Computed values

HISS predicts that a Sn_Sb center in ordered SrPd2P1.5Sb0.5 (P-4m2) (1 in 4) has a N(E) within ~0.4 eV of EF of 0.381 states/eV per atom. PBEsol+SOC predicts that Y2BiO2 (I4/mmm) has a N(E) within ~0.4 eV of EF of 0.134 states/eV per atom. hybrid DFT (HSE06) predicts that a S_P center in BaGaP2O8 (C2/m) (1 in 8) (remark: doubtful: the average over energy may be far from the value at the Fermi level itself, and can even change the other way) has a N(E) within ~0.4 eV of EF of 0.397 states/eV per atom. HSEsol predicts that a neutral V_Sn center in Pt9Sn2Bi (P4/mmm) (24-atom cell) has a N(E) within ~0.4 eV of EF of 0.406 states/eV per atom. MS-B86bl predicts that Ti4GaS8 (F-43m) has a N(E) within ~0.4 eV of EF of 0.627 states/eV per atom. DFT-PBEsol gives CoNi2 (I4/mmm) a N(E) within ~0.4 eV of EF of 1.172 states/eV per atom, a spin polarisation of the electronic states near the Fermi level of -64.15 % and a maximum local spin moment of 1.666 μ_B. v2-sregTM predicts that CaMg8Pd4 (C2/m) has a N(E) within ~0.4 eV of EF of 0.436 states/eV per atom. optB88-vdW predicts that an Al_Ga center in Ba2Mg2Ga (P-1) (1 in 6) has a N(E) within ~0.4 eV of EF of 0.677 states/eV per atom. hybrid DFT (HSE06) gives WRuCu2Al6 (C2) a N(E) within ~0.4 eV of EF of 0.356 states/eV per atom. r2SCAN+SOC predicts that a Se_Cl center in Rb2TcCl6 (Fm-3m) (1 in 24) has a N(E) within ~0.4 eV of EF of 0.741 states/eV per atom. DFT-PBEsol gives Ti3B4 (C2/m) a N(E) within ~0.4 eV of EF of 0.411 states/eV per atom. DFT-PBEsol gives Ru3NiCu3 (Fmm2) a N(E) within ~0.4 eV of EF of 0.998 states/eV per atom. SOGGA gives PdAgZn2 (Fm-3m) a N(E) within ~0.4 eV of EF of 0.317 states/eV per atom. r2SCAN+SOC gives a Ta_Nb center in LaNb2Al4 (I4/mmm) (1 in 8) a N(E) within ~0.4 eV of EF of 0.671 states/eV per atom. hybrid DFT (HSE06) predicts that a neutral V_O center (3-fold site) in RbAmCO5 (P6_3/mmc) (48-atom cell) (remark: doubtful) has a N(E) within ~0.4 eV of EF of 0.000 states/eV per atom. r2SCAN+D3(BJ) predicts that NiSe (R-3m) has a N(E) within ~0.4 eV of EF of 0.739 states/eV per atom. vdW-DF3-opt2 gives Bi substituting for Te (site 2 of 4) in HfTiSe2Te2 (P3m1) (1 in 12) a N(E) within ~0.4 eV of EF of 0.414 states/eV per atom. optB88-vdW gives Sc4IrCu2Al (R-3m) a N(E) within ~0.4 eV of EF of 0.635 states/eV per atom. DFT (r2SCAN) predicts that a neutral La vacancy in MgLa2YO (P4/mmm) (30-atom cell) has a N(E) within ~0.4 eV of EF of 0.845 states/eV per atom. DFT-PBEsol predicts that C substituting for O (site 2 of 2) in Nb4O5 (P42/nmc) (1 in 20) has a N(E) within ~0.4 eV of EF of 0.384 states/eV per atom. r2SCAN+SOC predicts that a neutral V_Si center (site 11 of 11) in ordered Ge0.5Si5.5C (Cm) (28-atom cell) has a N(E) within ~0.4 eV of EF of 0.134 states/eV per atom. hybrid DFT (HSE06) gives Pt2NiAl3 (R3m) a N(E) within ~0.4 eV of EF of 0.347 states/eV per atom. DFT-PBEsol gives a neutral V_Sr center (site 1 of 3) in ordered Sr0.75Ca0.25FeO3 (Amm2) (40-atom cell) a N(E) within ~0.4 eV of EF of 0.295 states/eV per atom, a spin polarisation of the electronic states near the Fermi level of -20.86 % and a maximum local spin moment of 2.531 μ_B. r2SCAN+rVV10 gives a Se_N center in Ti2AlN MAX phase (1 in 8) a N(E) within ~0.4 eV of EF of 0.443 states/eV per atom. r2SCAN+SOC gives TaWMoP3 (P-6m2) a N(E) within ~0.4 eV of EF of 0.411 states/eV per atom. DFT-PBEsol predicts that a neutral V_In center (site 3 of 5) in In5GaP2Sb4 (Cm) (24-atom cell) (remark: doubtful: it relaxed to a cell whose proportions differ from the given one's by over 8%) has a N(E) within ~0.4 eV of EF of 0.332 states/eV per atom. vdW-DF2 gives a neutral O_i center in La2PdCu3As4 (P-4m2) (30-atom cell) a N(E) within ~0.4 eV of EF of 0.311 states/eV per atom. hybrid DFT (HSE06) gives La2PtZn3Ga4 (P-4m2) a N(E) within ~0.4 eV of EF of 0.365 states/eV per atom. rVV10 gives 1T-NbSe2 (P-3m1) a N(E) within ~0.4 eV of EF of 0.584 states/eV per atom. vdW-DF2 gives Ag3CuIn (Pnma) a N(E) within ~0.4 eV of EF of 0.269 states/eV per atom. hybrid DFT (HSE06) predicts that a Br_Se center (site 3 of 3) in Sc6BSe5 (C2/m) (1 in 15) has a N(E) within ~0.4 eV of EF of 0.370 states/eV per atom. DFT (r2SCAN) gives a Cr_Si center in Ta2Si (I4/mcm) (1 in 8) a N(E) within ~0.4 eV of EF of 0.596 states/eV per atom.